Calculated properties

r2SCAN run on germanium (Fd-3m), Pt substituting for Ge at the 30° Shockley partial, Burgers vector 1/6⟨112⟩, line along ⟨110⟩, glide plane (111), core structure: glide set, with its core atoms paired along the line, one defect per 16.1 Å of line finished: dNN(Pt), bulk, q = 0 = 2.40 angstrom, q_Löwdin(Pt), bulk, defect charge 0 = 0.40 e, defect-induced volume change upon relaxation in the bulk, charge 0 = -1.4 Å3